Calculated properties

CdSbS2Br in C2/m (temperature: 300) was studied in Boltzmann equation in PBEsol, where its mean lattice thermal conductivity at 300 K by the Boltzmann equation in PBEsol equals 0.88 W/(m K), its lattice thermal conductivity in its worst direction at 300 K by the Boltzmann equation in PBEsol equals 0.53 W/(m K), its ratio of the best direction's lattice thermal conductivity to the worst's at 300 K by the Boltzmann equation in PBEsol equals 2.63, its mean width of the phonons, as a share of their frequency, at 300 K by the Boltzmann equation in PBEsol equals 6.70 % and its share of the lattice thermal conductivity that is tunnelling between modes at 300 K by the Boltzmann equation in PBEsol equals 25.50 %.